According to HSE06 on r²SCAN geometries, a Zn atom (bonded to 4 O at 1.94 to 1.98 Å) in amorphous In-Ga-Zn oxide (In:Ga:Zn = 5:1:3) (defect-free, quenched sample 4) (remark: such values missed their lab check; a learned potential made the glass) has a ⁶⁷Zn C_Q of 17.0 MHz.